First-principles data

low-density amorphous InGaZnO4 (5.24 g/cm³), O vacancy with one H 2.5 Å away (charge 0; as H on metal; the missing O was bonded to 1 In, 1 Ga and 1 Zn; the metals nearest to the vacant site are In at 2.0 Å, Zn at 2.2 Å, In at 2.6 Å, Ga at 3.1 Å and Zn at 3.1 Å) by r²SCAN (remark: not checked against measurements; a learned potential made the glass; this form is never the stable one in HSE06) → overall ESR hyperfine broadening from In, Ga and H nuclei (standard deviation σ) 424.3 mT, standard deviation of the full EPR spectrum due to In, Ga and H hyperfine splittings excluding the largest-contributing nucleus 7.7 mT, PR_spin (fraction of cell, ≈170 atoms) 0.030
a-In-Zn-O (cation ratio In:Zn = 1:3), O vacancy holding one H (charge 0; as H on metal; the missing O was bonded to 2 In and 2 Zn; nearest metals In at 2.0 Å, Zn at 2.1 Å, Zn at 2.3 Å, In at 2.6 Å and Zn at 2.7 Å) by LAK on r²SCAN geometries (remark: not checked against measurements; a learned potential made the glass; it may ionize in a larger cell; this form is never the stable one in HSE06) → overall ESR hyperfine broadening from In, Ga and H nuclei (standard deviation σ) 103.8 mT, standard deviation of the full EPR spectrum due to In, Ga and H hyperfine splittings excluding the largest-contributing nucleus 10.6 mT, PR_spin (fraction of cell, ≈150 atoms) 0.081
a-InGaZnO (In:Ga:Zn = 2:1:1), O vacancy holding one H (charge 0; with one electron trapped on metals) by HSE06 on r²SCAN geometries (remark: not checked against measurements; a learned potential made the glass; such forms are almost never the stable ones; some sites may ionize in a larger cell; some sites ionize in HSE06; some sites have a separate and much higher structure than the next lower charge's) → square root of the second central moment of the full In, Ga and H EPR hyperfine pattern (mean over 12 sites) 279.8 mT, square root of the second central moment of the full In, Ga and H EPR hyperfine pattern, minimum over 12 sites 45.0 mT, second-moment width √M2 of the whole EPR spectrum from In, Ga and H hyperfine couplings (highest of 12 sites) 795.2 mT, 1σ dispersion across 12 sites of the root-mean-square width of the complete electron paramagnetic resonance spectrum from In, Ga and H hyperfine couplings 221.5 mT